PBE predicts that Pb3V2O7 in I4/mmm (remark: doubtful: it includes the strain energy of another functional's geometry) has a formation energy per atom of -1.7 eV per atom.